- ordered W0.5Mo0.5S2 (R3m), +2.4% (0001) biaxial strain, out-of-plane dimension fixed: DFT-LDA conduction-band effective mass 0.60 mₑ